formula & space group & functional & me* [m0] \\
\hline
BiCaNa & P-62m, no. 189 & r2SCAN+rVV10 & 0.11 \\
SbSe4V & C2/m, no. 12 & r2SCAN+rVV10 & 0.53 \\
tungsten telluride & R3m, no. 160 & r2SCAN+rVV10 & 0.50 \\
K3ReTeO8 & R3m & r2SCAN meta-GGA & 26.00 \\
B11H6NO18 & C2/c, no. 15 & r2SCAN+rVV10 & 0.62 \\
CdCl9Mg2Rb3 & P-3m1, no. 164 & r2SCAN+rVV10 & 0.40 \\
Br6Cs2InLi & R-3m, no. 166 & r2SCAN+rVV10 & 0.68 \\
AsCaLaTe & R3m, no. 160 & r2SCAN+rVV10 & 0.38 \\